At the DFT-HSE06 level, a complex of added hydrogen and a trivalent silicon center (back-bonded to three C) near the interface in SiO2-covered 4H-SiC(1-100) (interface 2, 0.4 Å inside the 4H-SiC) (remark: one site in one model; a lower structure may be missing; this method missed its lab check) shows a binding energy (positive if bound) relative to interstitial H 2.9 Å into the 4H-SiC (Fermi level at mid-gap of 4H-SiC) of 2.65 eV and a binding energy (positive if bound) relative to interstitial H 2.9 Å into the 4H-SiC (Fermi level at the CBM of 4H-SiC) of 2.31 eV.